We ran PBEsol on r2SCAN geometries on Ag interstitial in a-Ru50Ta50 (relaxed from the largest voids, mean over sites) (remark: not checked against measurements; a learned potential made the glass; some hops end in hardly any well) and found that its E_sol at the saddle point of the easiest hop, referenced to bulk Ag is 2.76 eV.
When Ru interstitial in a-Pd80Si20 (relaxed from the largest voids, mean over sites) is calculated with PBEsol on r2SCAN geometries (remark: not checked against measurements; a learned potential made the glass; other atoms move most in some hops; the electronic state varies in some hops), the E_sol at the saddle point of the easiest hop, referenced to bulk Ru is 2.65 eV.